Simulation summary

AgTeF5 (#15) by r2SCAN meta-GGA → shortest Te–F bond length 2.03 angstrom, shortest Ag–F bond length 2.32 angstrom
RbLiPb2Cl6 (#146) by r²SCAN+rVV10 → shortest Li–Cl bond length 2.65 angstrom, shortest Pb–Cl bond length 2.83 angstrom, shortest Rb–Cl bond length 3.12 angstrom
C11H13NO (#4) by r²SCAN+rVV10 → shortest H–N bond length 1.01 angstrom, shortest C–H bond length 1.08 angstrom, shortest C–O bond length 1.25 angstrom, dNN(C–C) 1.39 angstrom
KTl2F7 (#65) by r2SCAN meta-GGA → shortest Tl–F bond length 2.17 angstrom, shortest K–F bond length 2.96 angstrom
BiMgPtO6 (#102) by r2SCAN meta-GGA → shortest Pt–O bond length 1.94 angstrom, shortest Mg–O bond length 2.04 angstrom, shortest Bi–O bond length 2.10 angstrom
TiNb3Sn2B2 (#156) by r2SCAN meta-GGA → shortest Ti–B bond length 2.22 angstrom, shortest Nb–B bond length 2.26 angstrom, shortest Ti–Sn bond length 2.96 angstrom, shortest Nb–Sn bond length 2.97 angstrom
Sr4SiP4 (#137) by r²SCAN+rVV10 → shortest Si–P bond length 2.29 angstrom, shortest Sr–P bond length 3.10 angstrom
SbI2F6 (#2) by r²SCAN+rVV10 → shortest Sb–F bond length 1.88 angstrom, dNN(I–I) 2.60 angstrom